| compound | space group | case | functional | remark | ²⁹Si Fermi contact term [MHz] | b(²⁹Si) (A∥ = a + 2b) [MHz] |
|---|---|---|---|---|---|---|
| diamond cubic Si | Fd-3m | N on Si's site next to S on Si's site, charge 0, spin 1/2, about C3v symmetry, nucleus: Si with 1 N at 1.83 Å and 3 Si at 2.36 to 2.42 Å, 4.58 Å from the atom with the most spin, mean of 3 alike | DD-PBE0 on HSE06 geometries | the cell is far too small for this state; sensitive to the k-mesh; rough, as it's sensitive to the k-mesh; the isotropic part lacks core polarization | -5.37 | -1.19 |
| 4H-SiC | - | N<sub>C</sub>-Si<sub>C</sub> complex, 4H polytype, charge 0, spin 1/2, on the hexagonal site of C and the quasi-cubic site of C, about Cs symmetry, nucleus: Si with 3 C at 1.87 to 1.90 Å and 1 N at 1.88 Å, 2.78 Å from the atom with the most spin | r2SCAN on HSE06 geometries | this charge is never the stable one; the isotropic part lacks core polarization | -9.36 | -6.93 |